Calculated properties

1. Na5InS4 (P21/m), Al substituting for In, 1 in 4: TM calculated maximum gap around the Fermi energy 2.301 eV, calculated highest occupied to lowest unoccupied eigenvalue gap 2.301 eV
2. Ti4TaNb3Ru8 (R-3m): MACE-MPA-0 (machine-learned potential) G_Hill 49.89 GPa, isotropic Young's modulus in the Voigt–Reuss–Hill (VRH) scheme 138.5 GPa, C11 277.7 GPa, C12 172.4 GPa, C13 167.6 GPa, C33 281.8 GPa